Formula  Case  Theory  Remark  ¹⁷O quadrupolar coupling constant C_Q [MHz]
underdense amorphous InGaZnO4 of density 5.24 g/cm³  O atom (bonded to 2 Ga and 1 Zn; 3.33 Å from the defect) at interstitial H (charge +1; as a hydroxyl; nearest metals Ga at 2.4 Å, Zn at 2.7 Å, Zn at 2.9 Å, Zn at 2.9 Å and Ga at 3.1 Å)  LAK on r2SCAN geometries  such values missed their lab check; a learned potential made the glass  -3.66